Simulation summary

Formula & Symmetry & Case & Method & Remark & Result \\
\hline
bare tetragonal SrTiO3(001), TiO2-ended & - & ordered monolayer of the alcohol C12H26O (R-OH → RO* + H*, R = dodecyl, H* on a surface anion), 4.95 molecules/nm², 3 per cell & BEEF-vdW on rev-vdW-DF2 geometries & not checked against measurements; protons moved, so the layer isn't quite the equation's product & ΔE$_{rxn}$ per molecule (vs uncoated surface + gas, negative if favourable) -1.79 eV \\
SiH$_3$SiH$_2$SiH$_2$ on nickel-terminated δ-Ni$_2$Si(100) (axes b < a < c) with a pre-existing chlorine coverage of 5.7 atoms per nm² & - & periodic surface cell of 1.05 square nanometres & rev-vdW-DF2 & this method missed its lab check on clean surfaces; an adsorbate has partly split & ΔE$_f$ [SiH$_4$(g)/H$_2$(g) reference] -1.64 eV; change in adsorption energy relative to the clean surface (positive = weaker binding) 2.10 eV \\
TaN & P-6m2, hexagonal & free-standing (11-20) slab, 2.94 nm thick,, number of atomic layers: 20, T: 300 K, transport axis: [0001] & PBEsol on rescaled r²SCAN geometries & not checked against measurements & ballistic conductance per unit width 7.16 G₀/nm; ballistic electrical conductance divided by cross-section area 0.190 ×10¹⁵ S/m²; (G$_{bal}$/A)/(G$_{bal}$/A)_bulk 5.94; conductivity relative to bulk at the same constant relaxation time 5.52; majority-spin fraction of the ballistic conductance 58 % \\
monoclinic P21/c HfO$_2$ with 6.25% cation-site La doping and 1.56% of O sites vacant for charge compensation & - & epitaxially strained to the (001) plane of the polar phase at -3% biaxial strain, in its own lowest-energy orientation, single Hf$_{30}$La$_2$O$_{63}$ SQS & r²SCAN+rVV10 & not checked against measurements & total energy relative to the ferroelectric orthorhombic (Pca2_1) film -7.8 meV per formula unit \\
GaAs & - & Sn$_{Ga}$–V$_{As}$ pair, total magnetic moment 1 μB for q = +1 and 0 μB for q = 0, metastable configuration at q = +1 & r2SCAN & one charge is never the lowest (negative U); one vibration describes it poorly; such values missed their lab check & accepting-mode phonon energy ħΩ for charge state +1, along the +1/0 configuration coordinate 8 meV; Huang–Rhys factor in charge state 0, starting from the geometry of charge state +1 42; accepting-mode phonon energy ħΩ for charge state 0, along the +1/0 configuration coordinate 13 meV; 0 K emission peak width (FWHM) for capture of a CBM electron by the +1 charge state 0.08 eV \\
bixbyite In$_2$O$_3$ & Ia-3, cubic & Br$_{O}$ center, spin-polarized, total moment 0 μB at charge state +3 and 1 μB at charge state +2 & DD-r²SCAN & from an extrapolated curve; such barriers missed their lab check, and real ones can be far lower & classical electron capture barrier at charge +3 from the configuration coordinate diagram 0.11 eV; E$_b$ (Marcus), electron capture, q = +3 0.08 eV \\
amorphous indium-gallium oxide (1:5 In:Ga) & - & O atom (bonded to 2 In and 1 Ga; 3.44 Å from the defect) at an O vacancy holding one H (charge -1; as H on metal; the missing O was bonded to 1 In and 2 Ga; nearest metals Ga at 1.7 Å, In at 1.8 Å, Ga at 2.2 Å, Ga at 3.2 Å and Ga at 3.3 Å) & LAK on r²SCAN geometries & such values missed their lab check; a learned potential made the glass; metals trap two of the electrons, and in HSE06 such forms are almost never as stable as charge +1; the sign means little, as η is near 1 & ¹⁷O quadrupolar coupling constant C_Q 3.81 MHz \\
alpha-Al2O3 & R-3c & Ge on Al's site next to La on Al's site, charge -1, atom: O with 2 Al at 1.79 to 1.90 Å, 1 La at 2.13 Å and 1 Ge at 2.20 Å, 2.1 Å from the defect & PBEsol ΔSCF on r²SCAN geometries & such values missed their lab check & O 1s core-level binding energy shift from the defect-free crystal -1.57 eV \\
beta-Ga2O3 & C2/m & Li on Ga's site next to Sn on Ga's site, charge +1, spin 1, on the Ga site with 4 O at a mean 1.84 Å and the Ga site with 6 O at a mean 2.00 Å, about Cs symmetry, nucleus: Ga with 6 O at 1.93 to 2.07 Å, 2.01 Å from the atom with the most spin, mean of 2 alike & HSE06 & the isotropic part lacks core polarization & isotropic hyperfine parameter a(⁶⁹Ga) -29.0 MHz; ⁶⁹Ga anisotropic hyperfine parameter b (A∥ = a + 2b) -0.30 MHz \\
F on O's site in amorphous In-Zn oxide (In:Zn = 1:1) & - & Fermi level at the conduction band minimum, against ½F2 and ½O2 & DD-PBE0 & a learned potential made the glass; not checked against measurements; some sites trap no further electrons & σ(E$_f$) over sites, q = +1 0.30 eV \\
Ga vacancy near the interface of a HfO$_2$ layer on a GaAs(110) substrate & - & in GaAs, 7.1 Å off interface 2, lower face (110) of GaAs against HfO$_2$, bonded to 4 As & r2SCAN & one site in one model; the same calculation in HSE06 missed its lab check & trap energy E$_T$ − E$_V$ for the -2/-3 transition, with respect to the GaAs valence band 0.50 eV \\
Si & - & C$_{Si}$–Sb$_{Si}$ pair, spin-polarized, total moment 1 μB at charge state 0 and 0 μB at charge state -1 & DD-r²SCAN & such barriers missed their lab check, and real ones can be far lower & classical electron capture barrier at charge 0 from the configuration coordinate diagram 0.02 eV; E$_b$ (Marcus), electron capture, q = 0 0.02 eV; Marcus activation energy for hole capture by the defect in charge state -1 1.24 eV \\